Simulation summary

Crystal  Space group  Case  Method  Remark  Result
Ga5N2P2Sb  R3m  -  HSE06  doubtful: it includes the strain energy of another functional's geometry  heat of formation -0.10 eV atom⁻¹
La2Pt3Hg3  Amm2  -  r²SCAN  -  V/N 23.1 Å³ per atom
TaWRhNi5  Amm2  -  HSE06  -  heat of formation -0.17 eV atom⁻¹
ordered GeSe0.25Te0.75  Cm  -3.6% biaxial strain in the (001) plane  SG4  -  V/N 23.8 Å³ per atom
BiTe  P63/mmc  -  HSE06  doubtful  density of states within about 0.2 eV of the Fermi energy 0.463 states/eV per atom
Hg3Zn4S5Se2  R3m  -  MACE-MPA-0 (machine-learned potential)  -  V/N 23.9 Å³ per atom
lead barysilite (Pb3Si2O7)  -  -  LDA  doubtful: it includes the strain energy of another functional's geometry  heat of formation -2.32 eV atom⁻¹
ordered Mo0.25W0.75  Cmcm  -  HLE17  -  density of states within about 0.2 eV of the Fermi energy 0.563 states/eV per atom